First-principles data

monoclinic CoPtIr2Si4 (space group Pm) / vdW-DF-cx / theoretical energy band gap 0.00 eV